compound, symmetry, system, theory, remark, result, measured
tetragonal (P42/nmc) ZrO2:Er with Er at a cation-site fraction of 6.25% and compensating V_O at an O-site fraction of 1.56%, -, "in-plane cell vectors of the polar phase's (001) plane scaled by -2% biaxial strain, own orientation of lowest energy, one special quasi-random Zr30Er2O63 cell", DFT (LDA), the same calculation in r2SCAN+rVV10 missed its lab check, "mean static dielectric constant at fixed strain 32.5; static permittivity normal to the film at fixed strain, with its fourfold axis in the film's plane 38.1; smallest eigenvalue of the static ε_r tensor at zero strain change 22.8; middle principal static relative permittivity at fixed strain 35.7; highest principal component of the static clamped-strain permittivity 39.0", -
HfN, Fm-3m, "Zn migration by the vacancy mechanism, on Hf's site, paired with a vacancy of Hf", DFT-r2SCAN, not checked against measurements, solute–vacancy binding enthalpy at 0 K (positive when the pair is bound) 0.10 eV, -
RhF adsorbed on Rh(111) with a precoverage of 9.9 AlF nm⁻², -, surface cell area 1.01 nm², r2SCAN+rVV10//rev-vdW-DF2, "the same calculation in rev-vdW-DF2 missed its lab check on clean surfaces; the layer rearranges into a higher form than its reference, and a lower one may exist; an adsorbed state may be short-lived; the slab's lower magnetic state isn't used", "E_form (ref. Rh(s), HF(g), H2(g)) 0.10 eV; ΔE_ads relative to the clean surface (positive = weaker adsorption) -0.92 eV", -
Cl at the Rh(111)/TiN(001) coincidence interface, -, "one solute atom per 1.00 nm², with TiN strained 2.4% and -0.8% to fit a 16:11 surface-cell match at 4.3° rotation", DFT-r2SCAN, "not checked against measurements; an idealized interface, with no sites tried inside the TiN", "E_seg,min (from a bulk Rh substitutional site, negative if bound) -1.70 eV", -
the gas-phase reaction SiBr3N(CH3)2 → CH3NCH2 + SiHBr3, -, -, transition-state theory on r2SCAN-D4//PBE0-D3(BJ) with Lindemann falloff, the same calculation in ωB97M-V missed its lab check on main-group rates, base-10 logarithm of the reaction rate constant in s⁻¹ at 300 °C in N2 at 100 Pa -13.5, -
a-InGaZnO4 obtained at a quenching rate of 270 K ps⁻¹, -, "O atom (bonded to 2 Ga and 2 Zn; 2.46 Å from the defect) at interstitial H (charge -1; as H on metal; nearest metals Zn at 1.7 Å, In at 1.9 Å, Zn at 2.6 Å, Ga at 2.8 Å and Ga at 3.0 Å)", DFT-r2SCAN, such values missed their lab check; a learned potential made the glass; usually not the lowest form at this charge, electric quadrupole coupling constant C_Q of the O-17 nucleus 3.65 MHz; EFG asymmetry parameter η 0.71, -
isolated He⁰–Al⁰ atom pair, -, "lowest state found, E_int/V_nn, with V_nn the nuclear repulsion energy", scalar-relativistic r2SCAN, not checked against measurements, screening function at an interatomic distance of 1.2 Å 0.0144; screening function at an interatomic distance of 1.3 Å 0.0108; screening function at an interatomic distance of 1.4 Å 0.00841; screening function at an interatomic distance of 1.5 Å 0.00669; screening function at an interatomic distance of 1.6 Å 0.00543; screening function at an interatomic distance of 1.8 Å 0.00370, -
ordered PtCd0.5Zn0.5, P4/mmm, -, RPBE, -, length of lattice vector a 2.9765 Å; c-axis length 7.4216 Å, "a = 2.9, c = 7.24 Å (Guinier powder diffraction)"
SiO2 in the amorphous state, -, "one Kr atom, lowest-energy interstitial site of one cell, centre 3.09 Å from the nearest pristine host atom, shortest contact with the host Kr···O 3.16 Å", r2SCAN+rVV10, not checked against measurements; a learned potential made the glass, E(host + dissolved gas) − E(host) − E(free gas) -0.25 eV; ZPE correction to the solution energy 0.01 eV, -
amorphous In-Ga-Zn oxide (In:Ga:Zn = 2:2:1), -, "Zn atom (bonded to 4 O at 1.93 to 2.11 Å), defect-free, quenched sample 6", DFT-r2SCAN, such values missed their lab check; a learned potential made the glass, ⁶⁷Zn quadrupolar coupling constant C_Q 25.5 MHz; EFG asymmetry parameter η 0.68, -
"Pca2₁ ZrO2 with 3.12% Ca on cation sites, compensated by vacancies on 1.56% of O sites", -, "in-plane cell vectors of the polar phase's (111) plane scaled by -1% biaxial strain, own orientation of lowest energy, one special quasi-random Zr31CaO63 cell", r2SCAN+rVV10, -, "unit-cell volume per cation site 33.70 Å^3; in-plane film stress, averaged over the two in-plane directions (tensile > 0) -3.6 GPa", -
the gas-phase dissociation PCl2(OiPr) → PCl2 + OiPr, -, -, B2GP-PLYP-D3(BJ)//ωB97X-D3(BJ), not checked against measurements, bond dissociation energy at 0 K 3.84 eV, -